DFT results

We ran HSE06 ΔSCF on r2SCAN geometries on Cd on Si's site in 4H-SiC (P63mc) (4H polytype, charge -2, on the Si site with 4 C at 1.88 to 1.89 Å, atom: Si with 4 C at 1.81 to 1.91 Å, 3.1 Å from the defect) (remark: such values missed their lab check; the frozen core may make Si's shifts 10 to 20% too large) and found that its Si 2p core-level shift relative to the same site in the perfect crystal is -1.00 eV and its Si 2p core-level shift with respect to the site-averaged pristine bulk value is -0.98 eV.

We ran HSE06 ΔSCF on a Si atom (bonded to 1 O at 1.64 Å and 3 Si at 2.34 to 2.38 Å; 3.2 Å from the defect's centre; 1.0 Å into the Si from the interface) at interstitial H (charge +1; 1.7 Å into the Si from the interface) in a stack of SiO2/Si(110) interface (remark: atoms' shifts narrowly missed their lab check; one small model of the interface; the frozen core made Si's shifts 12% too large in test molecules) and found that its Si 2p core-level shift relative to the same atom in the defect-free structure is 0.66 eV.

We ran PBEsol ΔSCF on HSE06 geometries on a Si atom (bonded to 3 O at 1.63 to 1.64 Å and 1 Si at 2.41 Å; 1.4 Å from the defect's centre; 2.6 Å into the amorphous SiO2 from the interface at the Si face (0001) of 4H-SiC) at an O vacancy (charge 0; 2.7 Å into the amorphous SiO2 from the interface at the Si face (0001) of 4H-SiC) in a stack of SiO2/4H-SiC (polar faces) (remark: atoms' shifts narrowly missed their lab check; one small model of the interface; the frozen core made Si's shifts 12% too large in test molecules) and found that its Si 2p core-level shift relative to the same atom in the defect-free structure is -0.61 eV, its Si 2p initial-state shift referenced to the same atom without the defect is -0.18 eV and its final-state relaxation contribution to the Si 2p BE shift vs. the same atom with no defect is -0.43 eV.

We ran HSE06 ΔSCF on a Si atom (bonded to 3 O at 1.61 to 1.67 Å and 1 Si at 2.47 Å; 1.3 Å from the defect's centre; 5.0 Å into the amorphous SiO2 from the interface) at an O vacancy (charge 0; 4.9 Å into the amorphous SiO2 from the interface) in a stack of monoclinic HfO2(001) on amorphous SiO2 (remark: atoms' shifts narrowly missed their lab check; one small model of the interface; the frozen core made Si's shifts 12% too large in test molecules) and found that its silicon 2p binding energy minus its average over the interior of the amorphous SiO2 lacking the defect is -0.79 eV.

We ran HSE06 ΔSCF on a Si atom (bonded to 2 O at 1.65 to 1.66 Å and 2 N at 1.70 to 1.71 Å; 1.6 Å from the defect's centre; 1.3 Å into the amorphous Si3N4 from the interface) at an O vacancy (charge +2; 0.2 Å into the amorphous SiO2 from the interface) in a stack of SiO2/Si3N4 stack (remark: atoms' shifts narrowly missed their lab check; one small model of the interface; the defect has rebonded away from its first site; the frozen core made Si's shifts 12% too large in test molecules; not converged with the cell's size) and found that its silicon 2p binding energy minus its average over the interior of the amorphous Si3N4 lacking the defect is 2.18 eV.

When a Si atom (bonded to 1 F at 1.57 Å and 3 O at 1.59 to 1.61 Å; bonded to the added F; 3.7 Å into the amorphous SiO2 from the interface) at an O vacancy with added 2 F (charge 0; 5.3 Å into the amorphous SiO2 from the interface) in a stack of a-SiO2/a-InGaZnO4 stack (model 2) is calculated with HSE06 ΔSCF (remark: atoms' shifts narrowly missed their lab check; one small model of the interface; the frozen core made Si's shifts 12% too large in test molecules), the Si 2p core-level shift relative to the same atom in the defect-free structure is 0.34 eV.

When a Si atom (bonded to 4 N at 1.66 to 1.76 Å; 3.4 Å from the defect's centre; 3.3 Å into the amorphous Si3N4 from the interface at the N face (000-1) of GaN) at an N vacancy (charge -1; 4.0 Å into the amorphous Si3N4 from the interface at the N face (000-1) of GaN) in a stack of GaN with Si3N4 films on its polar faces is calculated with PBEsol ΔSCF on HSE06 geometries (remark: atoms' shifts narrowly missed their lab check; one small model of the interface; a bond of the stack has broken; the frozen core made Si's shifts 12% too large in test molecules), the silicon 2p binding energy minus its average over the interior of the amorphous Si3N4 lacking the defect is -0.92 eV, the initial-state contribution to the Si 2p core-level shift relative to the mean line position inside defect-free amorphous Si3N4 is -0.88 eV and the Si 2p binding energy shift arising from final-state effects, relative to the average line inside the amorphous Si3N4 in the absence of the defect is -0.04 eV.

We ran r2SCAN ΔSCF on HSE06 geometries on an added Si atom (bonded to 3 N at 1.88 to 1.93 Å; 0.6 Å into the GaN from the interface at the Ga face (0001) of GaN) at a Ga dangling bond (backed by three N) with Si in place of the Ga (charge 0; 0.6 Å into the GaN from the interface at the Ga face (0001) of GaN) in a stack of GaN with SiO2 films on its polar faces (remark: atoms' shifts narrowly missed their lab check; one small model of the interface; the frozen core made Si's shifts 12% too large in test molecules; includes this model's interface dipole) and found that its silicon 2p binding energy minus its average over the interior of the amorphous SiO2 lacking the defect is -2.56 eV.